First-principles data

According to RPBE on r2SCAN geometries, an extra Y atom in amorphous Ni55W45 (relaxed from the largest voids, mean over sites) (remark: not checked against measurements; a learned potential made the glass) has a solution energy (against bulk Y) of 0.72 eV.